HSE06 hybrid DFT predicts that orthorhombic BaNb₂O₄ in Pbcn has a calculated min. direct gap of 1.44 eV.

HSE06 hybrid DFT predicts that rhombohedral NaAlSnP₂ in R3m has a calculated min. direct gap of 2.21 eV.

r2SCANh predicts that triclinic AgBi₁₂In₁₉O₄₈ in P1 has a calculated min. direct gap of 1.85 eV and a crystal density of 7.77 g/cm^3.

HSE06 hybrid DFT predicts that tetragonal Rb₂Cu₂HfTe₄ in P4₂/mcm has a calculated min. direct gap of 2.32 eV.

HSE06 hybrid DFT gives monoclinic La₂Ti₃O₉ in Cm a calculated min. direct gap of 3.68 eV.

HSE06 hybrid DFT gives rhombohedral CsHfReN₄ in R3̄m a calculated min. direct gap of 3.22 eV.

Experiment gives CaS (NaCl type, Fm-3m) a smallest direct gap of 5.34 eV (single crystal, 2 K, direct gap at X point). HSE06 hybrid DFT gives hexagonal CaS (calcium sulfide) in P6₃/mmc a calculated min. direct gap of 4.16 eV.

HSE06 hybrid DFT predicts that tetragonal KLaVO₄ in P4/nmm has a calculated min. direct gap of 3.12 eV.

HSE06 hybrid DFT gives orthorhombic Cu₂ThSe₃ in Cmcm a calculated min. direct gap of 1.07 eV and a calculated Eg^SOC of 0.82 eV.

HSE06 hybrid DFT predicts that orthorhombic TlYZnS₃ in Cmcm has a calculated min. direct gap of 3.19 eV and a calculated Eg^SOC of 2.93 eV.

HSE06 hybrid DFT predicts that Be5TiN4 in Pmma has a calculated min. direct gap of 1.75 eV.

HSE06+D3 gives monoclinic In(SeO₄)(OH) in P2₁/c a calculated min. direct gap of 4.67 eV, a calculated Eg^SOC of 4.53 eV, a crystal density of 4.81 g/cm^3 and an energy relative to competing phases of 30 meV atom⁻¹.

HSE06+D3 predicts that rhombohedral Sc₂GaAlO₆ in R3m has a calculated min. direct gap of 5.24 eV, a calculated Eg^SOC of 5.24 eV, a crystal density of 4.49 g/cm^3 and an energy relative to competing phases of 49 meV atom⁻¹.

HSE06 hybrid DFT gives orthorhombic Li₂Sr₃B₂₆ in Cmmm a calculated min. direct gap of 0.98 eV and a calculated Eg^SOC of 0.90 eV.

HSE06 hybrid DFT predicts that hexagonal SrBe₃O₄ in P6̄2c has a calculated min. direct gap of 5.73 eV.

HSE06+D3 predicts that monoclinic BiInF₈ in C2 has a calculated min. direct gap of 3.60 eV, a calculated Eg^SOC of 3.62 eV, a crystal density of 5.23 g/cm^3 and an energy relative to competing phases of 41 meV atom⁻¹.

HSE06 hybrid DFT gives Cs2NiTe2 in Cmmm a calculated min. direct gap of 2.19 eV and a calculated Eg^SOC of 1.40 eV.

HSE06 hybrid DFT predicts that BaCaY2F10 in Cc has a calculated min. direct gap of 9.22 eV.

HSE06 hybrid DFT predicts that high-temperature yttrium borate in C2/c has a calculated min. direct gap of 6.95 eV.

r2SCAN+U predicts that tetragonal Ti₃Re₂O₁₀ in P4₂/mnm has a calculated min. direct gap of 0.64 eV.

r2SCAN+rVV10 gives triclinic LiSn₂O₃(OH)₃ in P1 a calculated min. direct gap of 3.77 eV.

HSE06 hybrid DFT predicts that orthorhombic Ba₂HoInSe₅ in Cmc2₁ (remark: 4f levels left out) has a calculated min. direct gap of 2.05 eV and a calculated Eg^SOC of 1.95 eV.

HSE06 hybrid DFT predicts that monoclinic Ca₂O(O₂) in P2/c has a calculated min. direct gap of 4.84 eV.

HSE06 hybrid DFT predicts that tetragonal KBa₂Mg₂Mn₃As₅ in P4/nmm has a calculated min. direct gap of 1.16 eV.